r²SCAN gives chalcopyrite ZnSiAs2 [I-42d] (remark: the doped crystal may be unstable) an e-ph coupling parameter for 0.1 excess electrons per atom using the r²SCAN functional of 0.80, a logarithmic average phonon frequency ω_log at a doping of 0.1 electrons per atom in r2SCAN of 13.8 meV, an anisotropic Tc at a doping of 0.1 electrons per atom (r2SCAN) of 7.1 K and a Tc at 0.1 e/atom electron doping (r2SCAN) of 6.9 K.
r²SCAN gives the strontium arsenide Sr3As4 [Fdd2] an e-ph coupling parameter for 0.1 excess electrons per atom using the r²SCAN functional of 1.19, a logarithmic average phonon frequency ω_log at a doping of 0.1 electrons per atom in r2SCAN of 7.5 meV, an anisotropic Tc at a doping of 0.1 electrons per atom (r2SCAN) of 8.3 K and a Tc at 0.1 e/atom electron doping (r2SCAN) of 7.9 K.